Simulation summary

With r2SCAN+rVV10 shifted to the HSE06 gap, we obtain for orthorhombic PmLuSe3 (Cmcm) a refractive index extrapolated to infinite wavelength of 2.76, an electronic dielectric constant of 7.60, a real part of the complex refractive index at 589 nm of 3.12, a zero-frequency electronic birefringence Δn(0) of 0.096, a birefringence at a wavelength of 589 nm of 0.227 and an E_onset (direct absorption, α = 1/μm) of 2.14 eV.
With r2SCAN shifted to the HSE06 gap, we obtain for orthorhombic Sr2Cu2GaAlO7 (Ima2) a refractive index extrapolated to infinite wavelength of 2.02, an electronic dielectric constant of 4.06, a real part of the complex refractive index at 589 nm of 2.11, a zero-frequency electronic birefringence Δn(0) of 0.266, a birefringence at a wavelength of 589 nm of 0.366 and an Abbe value of 12.
Calculations on rhombohedral CaSn2N2 (R-3m) with r2SCAN+rVV10 shifted to the HSE06 gap yield a refractive index extrapolated to infinite wavelength of 2.89, an electronic dielectric constant of 8.34, a real part of the complex refractive index at 589 nm of 3.38, a zero-frequency electronic birefringence Δn(0) of 0.380, a birefringence at a wavelength of 589 nm of 0.537 and an E_onset (direct absorption, α = 1/μm) of 2.15 eV.
Calculations on rhombohedral CsTl2AcCl6 (R3) with r2SCAN shifted to the HSE06 gap+SOC yield a refractive index extrapolated to infinite wavelength of 1.78, an electronic dielectric constant of 3.18, a real part of the complex refractive index at 589 nm of 1.83, a zero-frequency electronic birefringence Δn(0) of 0.023, a birefringence at a wavelength of 589 nm of 0.025 and an Abbe value of 26.
With r2SCAN+rVV10 shifted to the HSE06 gap, we obtain for ZnAu2(CN)8·8H2O (P-1) a refractive index extrapolated to infinite wavelength of 1.61, an electronic dielectric constant of 2.59, a real part of the complex refractive index at 589 nm of 1.63, a zero-frequency electronic birefringence Δn(0) of 0.199, a birefringence at a wavelength of 589 nm of 0.210 and an Abbe value of 47.
With r2SCAN+U shifted to the HSE06 gap, we obtain for Ca3ZnMnO6 (R-3c) a refractive index extrapolated to infinite wavelength of 2.05, an electronic dielectric constant of 4.20, a real part of the complex refractive index at 589 nm of 2.11, a zero-frequency electronic birefringence Δn(0) of 0.070, a birefringence at a wavelength of 589 nm of 0.079 and an Abbe value of 24.
With r2SCAN shifted to the HSE06 gap+SOC, we obtain for monoclinic BiGaGeO5 (C2/c) a refractive index extrapolated to infinite wavelength of 2.14, an electronic dielectric constant of 4.58, a real part of the complex refractive index at 589 nm of 2.21, a zero-frequency electronic birefringence Δn(0) of 0.059, a birefringence at a wavelength of 589 nm of 0.057 and an Abbe value of 20.
With r2SCAN+rVV10 shifted to the HSE06 gap, we obtain for CuInGeSe4 (I-4) a refractive index extrapolated to infinite wavelength of 2.81, an electronic dielectric constant of 7.90, a real part of the complex refractive index at 589 nm of 3.28, a zero-frequency electronic birefringence Δn(0) of 0.032, a birefringence at a wavelength of 589 nm of 0.127 and an E_onset (direct absorption, α = 1/μm) of 1.77 eV.
With r2SCAN shifted to the HSE06 gap, we obtain for monoclinic Tl2Ag2NpS4 (C2/m) a refractive index extrapolated to infinite wavelength of 2.74, an electronic dielectric constant of 7.53, a real part of the complex refractive index at 589 nm of 3.23, a zero-frequency electronic birefringence Δn(0) of 0.137, a birefringence at a wavelength of 589 nm of 0.436 and an E_onset (direct absorption, α = 1/μm) of 2.06 eV.
With r2SCAN shifted to the HSE06 gap, we obtain for LiSH (Pmc21) a refractive index extrapolated to infinite wavelength of 1.76, an electronic dielectric constant of 3.08, a real part of the complex refractive index at 589 nm of 1.79, a zero-frequency electronic birefringence Δn(0) of 0.038, a birefringence at a wavelength of 589 nm of 0.036 and an Abbe value of 33.
With r2SCAN+rVV10 shifted to the HSE06 gap, we obtain for triclinic C11H23FeN2SSi2 (P-1) a refractive index extrapolated to infinite wavelength of 1.74, an electronic dielectric constant of 3.03, a real part of the complex refractive index at 589 nm of 1.79, a zero-frequency electronic birefringence Δn(0) of 0.133, a birefringence at a wavelength of 589 nm of 0.156 and an Abbe value of 17.
Calculations on rhombohedral Fr2KMo3F12 (R-3m) with r2SCAN+U shifted to the HSE06 gap yield a refractive index extrapolated to infinite wavelength of 1.57, an electronic dielectric constant of 2.46, a real part of the complex refractive index at 589 nm of 1.59, a zero-frequency electronic birefringence Δn(0) of 0.032, a birefringence at a wavelength of 589 nm of 0.034 and an Abbe value of 50.
Calculations on triclinic KMg3AlSi3O10(OH)2 (P1) with r2SCAN shifted to the HSE06 gap yield a refractive index extrapolated to infinite wavelength of 1.56, an electronic dielectric constant of 2.43, a real part of the complex refractive index at 589 nm of 1.57, a zero-frequency electronic birefringence Δn(0) of 0.009, a birefringence at a wavelength of 589 nm of 0.009 and an Abbe value of 78. In the lab, KMg3AlSi3O10(OH)2 (phlogopite, C2/m) shows a refractive index of 1.56 (at 589 nm, mineral). In the lab, KMg3AlSi3O10(OH)2 (phlogopite, C2/m) shows a size of the birefringence of 0.03.
Calculations on monoclinic ordered RbLiPSe3 (C2/m) with r2SCAN+rVV10 shifted to the HSE06 gap yield a refractive index extrapolated to infinite wavelength of 2.16, an electronic dielectric constant of 4.67, a real part of the complex refractive index at 589 nm of 2.28, a zero-frequency electronic birefringence Δn(0) of 0.196, a birefringence at a wavelength of 589 nm of 0.250 and an E_onset (direct absorption, α = 1/μm) of 2.86 eV.
Calculations on PtU2S4 (Fdd2) with r2SCAN shifted to the HSE06 gap yield a refractive index extrapolated to infinite wavelength of 3.47, an electronic dielectric constant of 12.1, a real part of the complex refractive index at 589 nm of 3.45, a zero-frequency electronic birefringence Δn(0) of 0.402, a birefringence at a wavelength of 589 nm of 0.545 and an E_onset (direct absorption, α = 1/μm) of 1.49 eV.
Calculations on rhombohedral NiPdO3 (R-3) with r2SCAN+U shifted to the HSE06 gap yield a refractive index extrapolated to infinite wavelength of 2.90, an electronic dielectric constant of 8.44, a real part of the complex refractive index at 589 nm of 3.27, a zero-frequency electronic birefringence Δn(0) of 0.005, a birefringence at a wavelength of 589 nm of 0.027 and an Abbe value of 5.6.
Calculations on rhombohedral C9H27Ge4 (R-3) with r2SCAN+rVV10 shifted to the HSE06 gap yield a refractive index extrapolated to infinite wavelength of 1.74, an electronic dielectric constant of 3.04, a real part of the complex refractive index at 589 nm of 1.78, a zero-frequency electronic birefringence Δn(0) of 0.016, a birefringence at a wavelength of 589 nm of 0.021 and an Abbe value of 27.
With r2SCAN+rVV10 shifted to the HSE06 gap, we obtain for K2MgSiSe4 (I-42m) a refractive index extrapolated to infinite wavelength of 2.16, an electronic dielectric constant of 4.67, a real part of the complex refractive index at 589 nm of 2.25, a zero-frequency electronic birefringence Δn(0) of 0.103, a birefringence at a wavelength of 589 nm of 0.118 and an Abbe value of 19.
Calculations on triclinic BiGeF5 (P1) with r2SCAN shifted to the HSE06 gap yield a refractive index extrapolated to infinite wavelength of 1.72, an electronic dielectric constant of 2.95, a real part of the complex refractive index at 589 nm of 1.75, a zero-frequency electronic birefringence Δn(0) of 0.026, a birefringence at a wavelength of 589 nm of 0.029 and an Abbe value of 33.
With r2SCAN+rVV10 shifted to the HSE06 gap, we obtain for As2SeS2 (P21/c) a refractive index extrapolated to infinite wavelength of 2.92, an electronic dielectric constant of 8.55, a real part of the complex refractive index at 589 nm of 3.29, a zero-frequency electronic birefringence Δn(0) of 0.407, a birefringence at a wavelength of 589 nm of 0.549 and an E_onset (direct absorption, α = 1/μm) of 2.41 eV. In experiments on As2SeS2 (amorphous), the refractive index is 2.55 (at 1550 nm).
With r2SCAN+U shifted to the HSE06 gap, we obtain for orthorhombic MgCrSi2O6 (Pbca) a refractive index extrapolated to infinite wavelength of 1.68, an electronic dielectric constant of 2.81, a real part of the complex refractive index at 589 nm of 1.69, a zero-frequency electronic birefringence Δn(0) of 0.020, a birefringence at a wavelength of 589 nm of 0.022 and an Abbe value of 62.
With r2SCAN+U+rVV10 shifted to the HSE06 gap, we obtain for tetragonal Pb2MnCl6 (P4_2/mnm) a refractive index extrapolated to infinite wavelength of 1.97, an electronic dielectric constant of 3.87, a real part of the complex refractive index at 589 nm of 2.03, a zero-frequency electronic birefringence Δn(0) of 0.044, a birefringence at a wavelength of 589 nm of 0.046 and an Abbe value of 21.
Calculations on orthorhombic MnF5 (Pbcm) with r2SCAN+U+rVV10 shifted to the HSE06 gap yield a refractive index extrapolated to infinite wavelength of 1.91, an electronic dielectric constant of 3.64, a real part of the complex refractive index at 589 nm of 2.11, a zero-frequency electronic birefringence Δn(0) of 0.186, a birefringence at a wavelength of 589 nm of 0.239 and an E_onset (direct absorption, α = 1/μm) of 2.28 eV.
Calculations on C16H15Br3S2 (P-1) with r2SCAN+rVV10 shifted to the HSE06 gap yield a refractive index extrapolated to infinite wavelength of 1.89, an electronic dielectric constant of 3.59, a real part of the complex refractive index at 589 nm of 1.98, a zero-frequency electronic birefringence Δn(0) of 0.495, a birefringence at a wavelength of 589 nm of 0.625 and an Abbe value of 12.
With r2SCAN shifted to the HSE06 gap, we obtain for CsTiON (Pca21) a refractive index extrapolated to infinite wavelength of 2.08, an electronic dielectric constant of 4.32, a real part of the complex refractive index at 589 nm of 2.15, a zero-frequency electronic birefringence Δn(0) of 0.034, a birefringence at a wavelength of 589 nm of 0.053 and an Abbe value of 20.
With r2SCAN+rVV10 shifted to the HSE06 gap, we obtain for monoclinic Rb2BaPaS4 (P2/m) a refractive index extrapolated to infinite wavelength of 2.04, an electronic dielectric constant of 4.14, a real part of the complex refractive index at 589 nm of 2.18, a zero-frequency electronic birefringence Δn(0) of 0.117, a birefringence at a wavelength of 589 nm of 0.246 and an E_onset (direct absorption, α = 1/μm) of 2.14 eV.
Calculations on P2Se (C2/m) with r2SCAN+rVV10 shifted to the HSE06 gap yield a refractive index extrapolated to infinite wavelength of 2.83, an electronic dielectric constant of 7.99, a real part of the complex refractive index at 589 nm of 3.22, a zero-frequency electronic birefringence Δn(0) of 0.570, a birefringence at a wavelength of 589 nm of 0.617 and an E_onset (direct absorption, α = 1/μm) of 1.98 eV.
With r2SCAN+rVV10 shifted to the HSE06 gap, we obtain for trigonal PdPtBr6 (P-31m) a refractive index extrapolated to infinite wavelength of 2.54, an electronic dielectric constant of 6.47, a real part of the complex refractive index at 589 nm of 2.47, a zero-frequency electronic birefringence Δn(0) of 0.248, a birefringence at a wavelength of 589 nm of 0.914 and an E_onset (direct absorption, α = 1/μm) of 1.87 eV.
Calculations on triclinic C15H10N2S (P-1) with r2SCAN+rVV10 shifted to the HSE06 gap yield a refractive index extrapolated to infinite wavelength of 1.94, an electronic dielectric constant of 3.75, a real part of the complex refractive index at 589 nm of 2.04, a zero-frequency electronic birefringence Δn(0) of 0.573, a birefringence at a wavelength of 589 nm of 0.719 and an Abbe value of 11.
With r2SCAN shifted to the HSE06 gap+SOC, we obtain for cubic Li3Bi a refractive index extrapolated to infinite wavelength of 3.37, an electronic dielectric constant of 11.3, a real part of the complex refractive index at 589 nm of 4.32, an E_onset (direct absorption, α = 1/μm) of 1.15 eV, a calculated absorption edge offset above Eg of 0.91 eV and an E_onset (direct absorption, α = 10/μm) of 2.07 eV.
With r2SCAN+U shifted to the HSE06 gap, we obtain for orthorhombic ScCrO4 (C222_1) a refractive index extrapolated to infinite wavelength of 2.25, an electronic dielectric constant of 5.07, a real part of the complex refractive index at 589 nm of 2.66, a zero-frequency electronic birefringence Δn(0) of 0.129, a birefringence at a wavelength of 589 nm of 0.213 and an E_onset (direct absorption, α = 1/μm) of 1.91 eV.
With r2SCAN shifted to the HSE06 gap, we obtain for rhombohedral Pb2LaSbO6 (R-3) a refractive index extrapolated to infinite wavelength of 2.21, an electronic dielectric constant of 4.89, a real part of the complex refractive index at 589 nm of 2.29, a zero-frequency electronic birefringence Δn(0) of 0.014, a birefringence at a wavelength of 589 nm of 0.017 and an Abbe value of 22.